θ-CuAl2 (211) twin boundary with Zn replacing Al, GB solute coverage = 1.36 atoms nm⁻² by r2SCAN (remark: not checked against measurements; may include another fault beside the boundary) → segregation energy at the most favourable site relative to the corresponding bulk CuAl2 site, negative if bound -0.23 eV